crystal; case; method; remark; quadrupole coupling C_Q of ¹¹⁵In [MHz]
a-InGaZnO4 (low density, 4.75 g/cc); "In atom (bonded to 5 O; 3.91 Å from the defect) at an O vacancy (charge +2; the missing O was bonded to 3 In; nearest metals In at 2.3 Å, In at 2.5 Å, In at 2.7 Å, Ga at 3.2 Å and Ga at 3.6 Å)"; LAK on r2SCAN geometries; "such values missed their lab check, which had only other elements; a learned potential made the glass; the sign means little, as η is near 1"; -181